{"formula": "the gas-phase dissociative electron attachment e⁻ + MoO2Cl(OtBu) → MoO2(OtBu) + Cl⁻", "xc": "B2GP-PLYP-D3(BJ)//ωB97X-D3(BJ)", "remark": "not checked against measurements", "thermochemical reaction threshold ΔE(0 K) [eV]": 0.96}
{"formula": "Br-atom loss on electron ionization of gaseous SnBrI (products: SnI⁺ + Br + 2 e⁻)", "xc": "r2SCAN-D4//ωB97X-D3(BJ)", "remark": "not checked against measurements", "thermochemical reaction threshold ΔE(0 K) [eV]": 10.41}
{"formula": "the gas-phase dissociative electron attachment e⁻ + MoH2F3 → MoHF3 + H⁻", "xc": "CCSD(T)//ωB97X-D3(BJ)", "remark": "not checked against measurements", "thermochemical reaction threshold ΔE(0 K) [eV]": 1.05}
{"formula": "ionizing electron–RhF(OH) collision producing RhF + OH⁺ + 2e in the gas phase", "xc": "r2SCAN-D4//ωB97X-D3(BJ)", "remark": "not checked against measurements; an electronic state is unsure", "thermochemical reaction threshold ΔE(0 K) [eV]": 16.56}
{"formula": "electron-attachment-induced fragmentation of vapor-phase FeBr2(CO)4 into FeBr(CO)4⁻ and neutral Br", "xc": "B2GP-PLYP-D3(BJ)//ωB97X-D3(BJ)", "remark": "not checked against measurements; the double hybrid and the other functionals disagree", "thermochemical reaction threshold ΔE(0 K) [eV]": -2.59}
{"formula": "ionizing electron–Nb(NH2)2 collision producing Nb(NH2) + NH2⁺ + 2e in the gas phase", "xc": "CCSD(T)//ωB97X-D3(BJ)", "remark": "not checked against measurements", "thermochemical reaction threshold ΔE(0 K) [eV]": 15.21}
{"formula": "O-atom loss on electron ionization of gaseous B(O)H (products: BH⁺ + O + 2 e⁻)", "xc": "CCSD(T)//ωB97X-D3(BJ)", "remark": "not checked against measurements", "thermochemical reaction threshold ΔE(0 K) [eV]": 19.22}
{"formula": "gas-phase ion-pair process e⁻ + ReO(NH2) → ReO⁺ + NH2⁻ + e⁻", "xc": "r2SCAN-D4//ωB97X-D3(BJ)", "remark": "not checked against measurements; a ground state's spin is unsure", "thermochemical reaction threshold ΔE(0 K) [eV]": 12.09}
{"formula": "gas-phase ion-pair dissociation e⁻ + SiCl2I2 → SiClI2⁺ + Cl⁻ + e⁻", "xc": "r2SCAN-D4//ωB97X-D3(BJ)", "remark": "not checked against measurements", "thermochemical reaction threshold ΔE(0 K) [eV]": 8.19}
{"formula": "gas-phase dissociative ionization e⁻ + SiMe2Cl2 → SiMe2Cl + Cl⁺ + 2 e⁻", "xc": "PBE0-D3(BJ)//ωB97X-D3(BJ)", "remark": "not checked against measurements", "thermochemical reaction threshold ΔE(0 K) [eV]": 17.80}
{"formula": "the gas-phase dissociative electron attachment e⁻ + SF3Br → SF2Br + F⁻", "xc": "r2SCAN-D4//ωB97X-D3(BJ)", "remark": "not checked against measurements", "thermochemical reaction threshold ΔE(0 K) [eV]": 0.36}
{"formula": "the gas-phase dissociative electron attachment e⁻ + InMeI2 → InMeI⁻ + I", "xc": "PBE0-D3(BJ)//ωB97X-D3(BJ)", "remark": "not checked against measurements", "thermochemical reaction threshold ΔE(0 K) [eV]": 0.69}
{"formula": "the gas-phase ion-pair formation e⁻ + Mo(PhEt)(CO) → Mo(PhEt)⁻ + CO⁺ + e⁻", "case": "PhEt: ethylbenzene", "xc": "r2SCAN-D4//ωB97X-D3(BJ)", "remark": "not checked against measurements", "thermochemical reaction threshold ΔE(0 K) [eV]": 15.68}
{"formula": "the gas-phase dissociative ionization e⁻ + MoO2 → MoO + O⁺ + 2 e⁻", "xc": "ωB97M-V//ωB97X-D3(BJ)", "remark": "not checked against measurements", "thermochemical reaction threshold ΔE(0 K) [eV]": 20.04}
{"formula": "the gas-phase dissociative ionization e⁻ + WH2F4 → WHF4 + H⁺ + 2 e⁻", "xc": "B2GP-PLYP-D3(BJ)//ωB97X-D3(BJ)", "remark": "not checked against measurements", "thermochemical reaction threshold ΔE(0 K) [eV]": 15.61}
{"formula": "gas-phase dissociative electron attachment e⁻ + SiCl(OMe) → Si(OMe) + Cl⁻", "xc": "CCSD(T)//ωB97X-D3(BJ)", "remark": "not checked against measurements", "thermochemical reaction threshold ΔE(0 K) [eV]": 1.09}